compound; space group; case; measured; functional; remark; result
SeTe₃W₂; -; two-dimensional structure, +1.5% uniaxial strain in its plane, at right angles to a shortest lattice vector; -; HSE06@PBE; doubtful; CBM depth below vacuum 3.18 eV
Co₃Fe₄Ni; P4/mmm, no. 123; P4/mmm order with 50% unlike pairs; -; PBE; -; magnetic moment 2.13 μ_B/atom
Co2Ni2Al3; R-3m; -; -; PBEsol; -; "DOS within ~0.2 eV of EF 1.033 states/eV per atom; spin polarisation in the vicinity of the Fermi level -46.77 %; largest atomic spin magnetic moment 1.357 μB"
wurtzite boron nitride; -; +3% uniaxial strain along [11-20]; unstrained BN (hexagonal, P63/mmc): band gap = 6.4 eV (approximate); HSE06@PBE; -; computed band gap 6.57 eV
Br₇ClTaY; P1, no. 1; -2.4% biaxial strain in the (100) plane; -; PBE+D3(BJ); -; computed minimum direct band gap 1.584 eV
B₂CrZr₂; P4/mbm, no. 127; -; -; PBE; not the ground state; magnetic moment 0.18 μ_B/atom
In3AlN4; Pm; -; -; PBEsol; -; electron effective mass m* 0.07 m_0
MnFeCo2Ni4; Pmm2; +2.25% biaxial strain in the (001) plane; -; MACE-MPA-0 (machine-learned potential); -; "energy relative to the unstrained structure 6.870 meV per atom; mean biaxial stress (tension positive) 4.101 GPa"
TaRuIrCo; Pmmm; -; -; WC; -; "DOS within ~0.2 eV of EF 0.900 states/eV per atom; Fermi velocity averaged over the Fermi surface 3.781 10⁵ m/s"
C₂NbV; P4/mmm, no. 123; on the lattice of TaNbC2; -; r2SCAN; -; "DOS within ~0.2 eV of EF 0.578 states/eV per atom; Fermi velocity averaged over the Fermi surface 4.674 10⁵ m/s"
Ge₂Te₅V₂; P3̄m1, no. 164; P-3m1 order with 29% unlike pairs; -; HSEsol; -; magnetic moment 0.45 μ_B/atom
Mo₅Ta₃; Pmmm, no. 47; -3% biaxial strain in the (010) plane; -; EAM (force field); -; "energy relative to the unstrained structure 39.67 meV per atom; mean biaxial stress (tension positive) -13.67 GPa"
Ge₅Si₃Sn₂; C2, no. 5; -; -; PBEsol; -; cell volume per atom 23.8 A^3/atom
GeN₈Si₄Zr; Pm, no. 6; -; -; PET-OMat-S (machine-learned potential); -; ΔEf -0.94 eV per atom
InBSbAs; Pmm2; -; -; PBEsol; without LO-TO splitting; highest phonon wavenumber at q = 0 (without LO–TO splitting) 619 cm⁻¹
β-quartz silicon(IV) oxide; -; -; -; PBEsol; -; structural energy difference relative to the C2/c form 6.59 meV per atom